First-principles data

Mg₂O₄Si in Cmc2₁, H(O) (site 1 of 4), 1/24 substitution
functional: r2SCAN
energy of substitution: 7.34 eV

O₂Si in I4̄2d, Cd(Si), 1/16 substitution
functional: r2SCAN
energy of substitution: 11.23 eV

sodalite-type Al₆Ca₄O₁₃, Rh(Al), 1/12 substitution
functional: r²SCAN+D3(BJ)
energy of substitution: 8.51 eV

C₅MoTi₄ in R3̄m, N(C) (site 1 of 3), 1/20 substitution
functional: HSE06
energy of substitution: -1.88 eV

Al₂GaInO₆ in R3m, Zn(Ga), 1/4 substitution
functional: HSE06
energy of substitution: 3.17 eV

NiS₃SnTi, As(Sn) in a sheet, 1/6 substitution
functional: PBEsol
energy of substitution: 0.47 eV

Sc2Rh5CuB2 in P4/mbm, Fe substituting for Cu, 1 in 4
functional: PET-OMat-S (machine-learned potential)
energy of substitution: 0.11 eV

AgAu₄Cu₂ in Pbam, Li(Au) (12-fold site), 1/16 substitution
functional: PBEsol
energy of substitution: -0.93 eV

V3Cr in P4/mmm, Mn substituting for Cr, 1 in 8
functional: PBEsol
energy of substitution: -0.61 eV

Cu₃In₄Ni₅ in P2/m, Al(In) (next to 3 Cu and 7 Ni), 1/8 substitution
functional: HSE06
energy of substitution: -1.00 eV

As₄GeS₃Y₈ in R3̄m, Al(As) (site 2 of 2), 1/8 substitution
functional: PBEsol
energy of substitution: 3.52 eV

B₂NiW₂ in Immm, Al(B), 1/14 substitution
functional: PET-MAD-S 1.6 (machine-learned potential)
energy of substitution: 2.32 eV

TaNbAsP in Pc, Ti substituting for Ta (site 1 of 2), 1 in 8
functional: PBEsol
remark: doubtful
energy of substitution: -0.50 eV

PdSi3P2 in P1, Ge substituting for Si (site 6 of 6), 1 in 18
functional: r2SCAN
energy of substitution: 0.35 eV

La₂O₇Si₂ in P1, Se(O) (site 1 of 14), 1/28 substitution
functional: SevenNet-l3i5+D3(BJ) (machine-learned potential)
remark: doubtful: the cell isn't fully relaxed
energy of substitution: 4.35 eV

HfS₇SeZr₃ in P3m1, La(Zr) (site 1 of 3), 1/9 substitution
functional: PET-OMat-S+D3(BJ) (machine-learned potential)
energy of substitution: 0.71 eV